With VASP (PBE, initial state), we obtain for H3C–Si(O)(O)–S–Si(O)–OH dimers at +0.5% strain an O 1s binding energy shift of -0.58 eV and a right-atom Si 2p BE shift of 0.61 eV.
With Quantum ESPRESSO (PBE, equivalent core), we obtain for the H–Si–S–Si–OCH3 dimer configuration an O 1s binding energy shift of -0.05 eV, a Si 2p XPS shift of the left-hand atom of 0.52 eV and a right-atom Si 2p BE shift of 1.38 eV.